## monoclinic Si6CSn2Ge3 in C2
r2SCAN results
lattice parameter a: 12.14 Å
unit-cell parameter b: 5.497 Å
lattice parameter c: 7.793 Å
D_calc: 4.260 g/cm^3
average nearest-neighbor distance ⟨dNN⟩: 2.226 Å
angle β between the conventional lattice vectors a and c: 107.7 °

## trigonal TaCrSiC3 in P3m1
RPA@PBEsol results
remark: doubtful: it includes the strain energy of another functional's geometry
enthalpy of formation: 0.18 eV/atom